Crystal	Case	Theory	Remark	Result
clean TiN(100) surface	reaction [C4H9S]* + Ru(acac)2(CO)2 → [C4H9S]Ru(acac)2(CO)* + CO (Ru(acac)2(CO)2 = bis(acetylacetonato)dicarbonylruthenium) at a full inhibitor layer of butanethiol (bound by BuSH → C4H9S* + ½ H2; 5.6 per nm²), 1.78 nm² of surface per supercell	optB88-vdW//r²SCAN+rVV10	not checked against measurements; from a constrained structure, not a true saddle; the reference layer relaxed to a lower form	apparent activation energy relative to the separated reactants 6.08 eV; E<sub>TS</sub> − E<sub>IS</sub>, with the adsorbed state as initial state (IS) 6.73 eV
amorphous HfO<sub>2</sub> with 6.7 OH/nm² after Mo(cht)(CO)<sub>3</sub> → Mo(cht)(CO)<sub>2</sub>* + CO	reaction Mo(cht)(CO)2* + H2 → MoH(CO)2(cht·H)*, 1.19 nm² of surface per supercell	rev-vdW-DF2//r²SCAN+rVV10	not checked against measurements; one patch of a glass that a learned potential made; the precursor's own reaction is doubtful; the reference surface relaxed to a lower form; the surface rearranged as it relaxed	E(adsorbed products) − E(separated reactants), with the surface annealed 0.28 eV
amorphous SiO<sub>2</sub> surface with an OH density of 4.1 nm⁻²	reaction [C4H12NSi]* + Mo(MeCp)(CO)2(NO) → [C4H12NSi]Mo(MeCp)(CO)(NO)* + CO (Mo(MeCp)(CO)2(NO) = dicarbonyl(methylcyclopentadienyl)(nitrosyl)molybdenum) at a full inhibitor layer of bis(dimethylamino)dimethylsilane (bound by SiMe2(NMe2)2 + H* → SiC4H12N* + C2H7N; 2.1 per nm²), A = 1.45 nm², P = 10 Pa	transition-state theory on HSE06-D3(BJ)//r²SCAN+rVV10	not checked against measurements; an unconfirmed saddle; one patch of a glass that a learned potential made; the slab has a lower form; with estimated vibrations	lg(k/s⁻¹) for the reaction starting from the adsorbed state, 250 °C -6.4
bare Ru(0001)	reaction SiH2(NEt2)2 → C8H21N2Si* + H* (by C-H scission; SiH2(NEt2)2 = bis(diethylamino)silane) at a full inhibitor layer of butanethiol (bound by BuSH → C4H9S* + ½ H2; 5.7 per nm²), 1.57 nm² cell, gas at 10 Pa	transition-state theory on r²SCAN+rVV10	not checked against measurements; a higher saddle may lie on the way; an unconfirmed saddle; assumes that the H is carried off; the inhibitors move aside, over an unknown barrier; with estimated vibrations	log10 of the net rate per site in s⁻¹ at 150 °C, ignoring competing reactions -29.2; log10 of the net rate per site in s⁻¹ at 250 °C, ignoring competing reactions -24.3; log10 of the net rate per site in s⁻¹ at 350 °C, ignoring competing reactions -21.0
clean copper (111) surface	reaction Si(OH)(OtBu)3 → C12H27O4Si* + H* (by C-H scission; Si(OH)(OtBu)3 = tris(tert-butoxy)(hydroxy)silane), 1.48 nm² of surface per supercell	optB88-vdW//r²SCAN+rVV10	r2SCAN+rVV10 missed its lab check on barriers	E<sub>TS</sub> − E<sub>IS</sub>, with the adsorbed state as initial state (IS) 1.65 eV; apparent activation energy relative to the separated reactants 0.43 eV
bare W(110)	(tert-butylimido)tris(dimethylamido)tantalum adsorbed on a full inhibitor layer of butanethiol (bound by BuSH → C4H9S* + ½ H2; 6.1 per nm²), less one molecule per cell,, 1.48 nm² cell	r²SCAN+rVV10	not checked against measurements; the reference layer relaxed to a lower form	energy of molecular adsorption, with negative values meaning bound -0.74 eV